Calculated properties

rutile GeO2 in P42/mnm, technetium-for-germanium substitution (Tc_Ge), net magnetization 2 μB (q = +1), 3 μB (q = 0) by HSE06 -> E(+/0) - E_VBM 1.29 eV, E_CBM - E(+/0) 2.48 eV
diamond (C), substitutional titanium atom (Ti_C), net magnetization 0 μB (q = 0), 1 μB (q = -1) by HSE06 -> E(0/−) - E_VBM 4.16 eV, E_CBM - E(0/−) 1.13 eV
interstitial Rh in amorphous Zr2Al2O7, mean of per-cell minimum-energy sites by r2SCAN+rVV10 on r2SCAN geometries (remark: not checked against measurements; a learned potential made the glass) -> E(3+/2+) - E_VBM 1.34 eV, E(2+/+) - E_VBM 1.74 eV, E(+/−) - E_VBM 2.90 eV
interstitial Rh in organosilicate glass (SiCOH) where methyl groups number one-third of the Si atoms, mean of per-cell minimum-energy sites by DD-PBE0 on r2SCAN geometries (remark: not checked against measurements; the glass is a bond-switching model) -> E(2+/+) - E_VBM 2.58 eV, E(+/0) - E_VBM 5.78 eV, E(0/−) - E_VBM 7.66 eV
alpha-Al2O3 in R-3c, fluorine-for-oxygen substitution complexed with hydrogen at an interstitial site (F_O–H_i), overall spin moment 0 μB when the defect charge is +2, 1 μB when it is +1, metastable arrangement when it is +2 by HISS (remark: one charge is never the lowest (negative U); the pair isn't bound at some charges; this method missed its lab check) -> E(2+/+) - E_VBM 6.43 eV, E_CBM - E(2+/+) 3.01 eV
monoclinic HfO2, yttrium-for-hafnium substitution complexed with an oxygen vacancy (Y_Hf–V_O), ground-state configuration in each charge state by HSE06 (remark: its two charges lie on unlike sites or axes; not checked against measurements) -> E(+/0) - E_VBM 3.89 eV, pressure coefficient of ε(+1/0) − EV -5 meV/GPa, d(EC − ET)/dp, +1/0 level 6 meV/GPa
cubic Y2O3 in Ia-3, vanadium-for-yttrium substitution, ground-state configuration in each charge state by r²SCAN (remark: its two charges lie on unlike sites or axes; not checked against measurements) -> E(+/0) - E_VBM 2.22 eV, pressure coefficient of ε(+1/0) − EV 13 meV/GPa, d(EC − ET)/dp, +1/0 level 14 meV/GPa
bixbyite In2O3 in Ia-3, interstitial H next to interstitial O, net spin 1 μB at charge +2 and 0 μB at charge +1, in a metastable form at charge +2 by DD-r2SCAN (remark: the pair isn't bound at some charges; the host itself traps this carrier about as well) -> E(2+/+) - E_VBM 0.69 eV, E_CBM - E(2+/+) 2.83 eV
monoclinic ZrO2 in P21/c, Fe on Zr's site, net spin 5 μB at charge -1 and 4 μB at charge -2 by HISS (remark: this method missed its lab check) -> E(−/2−) - E_VBM 3.71 eV, E_CBM - E(−/2−) 2.42 eV
Mg3CdTe4 in P-43m, interstitial Cl, an ordered alloy by r2SCAN+rVV10 with HSE06 band edges (remark: a lower state may be missing; spin-orbit coupling matters here, and is left out; the host's gap may be too narrow; the guest may have taken a host atom's site) -> E(+/−) - E_VBM 0.88 eV, E_CBM - E(+/−) 1.88 eV
YAl3N4 in Cm, Ag on Y's site, an ordered alloy by HSE06 (remark: less sure for a partly filled d or f shell; the host's gap may be too narrow) -> E(2+/0) - E_VBM 1.03 eV, E_CBM - E(2+/0) 2.70 eV, E(0/−) - E_VBM 1.41 eV, E_CBM - E(0/−) 2.32 eV, E(−/2−) - E_VBM 2.11 eV, E_CBM - E(−/2−) 1.62 eV
4H-SiC, carbon antisite on the silicon site complexed with a magnesium-for-silicon substitution (C_Si–Mg_Si), ground-state configuration in each charge state by r²SCAN (remark: not checked against measurements) -> E(−/2−) - E_VBM 1.24 eV, pressure coefficient of ε(-1/-2) − EV 3 meV/GPa, d(EC − ET)/dp, -1/-2 level 0 meV/GPa
rutile (TiO2), scandium-for-titanium substitution (Sc_Ti) by r2SCAN with HSE06 band edges (remark: less sure for a partly filled d or f shell; the host's gap is unsure; set by a bond between the host's own atoms, which hardly bind the guest; this method missed its lab check) -> E(+/−) - E_VBM 0.14 eV
HfZrO4 in Cmmm, calcium-for-zirconium substitution (Ca_Zr) by r2SCAN with HSE06 band edges + a polaron self-interaction correction (remark: the host's gap may be too narrow; the carriers probably lie mostly on the host's atoms) -> E(−/2−) - E_VBM 0.82 eV, E_CBM - E(−/2−) 4.48 eV
an extra Ru atom in amorphous ZrSiO4, mean over cells' lowest sites by PBEsol on r2SCAN geometries (remark: not checked against measurements; a learned potential made the glass) -> E(3+/+) - E_VBM 1.40 eV, E(+/0) - E_VBM 2.33 eV, E(0/−) - E_VBM 3.43 eV
Ta_W in freestanding 1L WS2 (2H phase, biaxial strain ε = +4%) by r2SCAN+rVV10 + spin-orbit coupling (remark: such values missed their lab check) -> E(0/−) - E_VBM 0.47 eV, E_CBM - E(0/−) 0.51 eV, vacuum-referenced (0/-1) charge transition level -5.20 eV
Si2N2O in Cmc21, boron-for-silicon substitution complexed with a phosphorus-for-silicon substitution (B_Si–P_Si), ground-state configuration in each charge state by r²SCAN (remark: its two charges lie on unlike sites or axes; one charge would lose its carrier to a band; not checked against measurements) -> E(+/0) - E_VBM -0.26 eV, pressure coefficient of ε(+1/0) − EV 63 meV/GPa, d(EC − ET)/dp, +1/0 level 3 meV/GPa
zincblende SiGe in F-43m, hydrogen at an interstitial site complexed with oxygen at an interstitial site (H_i–O_i), chemically ordered alloy, total spin moment of 1 μ_B in the 0 charge state and 0 μ_B in the -1 charge state by HSE06 (remark: one charge is never the lowest (negative U)) -> E(0/−) - E_VBM 0.47 eV, E_CBM - E(0/−) 0.62 eV
Al7BN8 in Cm, carbon-for-aluminum substitution (C_Al), chemically ordered alloy, 4b site, 4 N neighbors, mean bond length 1.90 Å by r2SCAN with HSE06 band edges (remark: an unsure finite-size correction; the host's gap may be too narrow; this method missed its lab check) -> E(−/3−) - E_VBM 4.41 eV, E_CBM - E(−/3−) 0.68 eV